formula & case & theory & remark & O K-edge absorption onset shift relative to the same atom without the defect [eV] & shift in the center of gravity of the O K-edge absorption relative to the same atom without the defect [eV] \\
\hline
amorphous form of InGaZnO4 & O atom (neighbours Zn at 1.96 Å (which has 4 O), Zn at 2.03 Å (4 O), In at 2.19 Å (6 O), In at 2.23 Å (6 O); 2.58 Å from the defect) at an O vacancy (charge +2; the missing O was bonded to 1 Ga and 2 Zn; nearest metals Zn at 2.2 Å, Ga at 2.5 Å, Zn at 2.8 Å, Ga at 3.1 Å and Ga at 3.5 Å) & r2SCAN with a full core hole & such values missed their lab check; a learned potential made the glass & 0.27 & -0.30 \\